First-principles data

O interstitial near the amorphous ZrO₂/amorphous Al₂O₃ interface, 4.3 Å into the amorphous ZrO2 from interface 1, bonded to 1 O + 2 Zr at charge +2, bonded to 3 Zr at charge -2 by r2SCAN (remark: one site in one model; shallow levels aren't counted; includes a wider rearrangement of the stack; the defect moves or rebonds away from this site; its depth differs with its charge) -> q(EF = E_VBM), a-ZrO₂ 2 e, stable charge q with the Fermi energy at the amorphous ZrO₂ conduction-band edge -2 e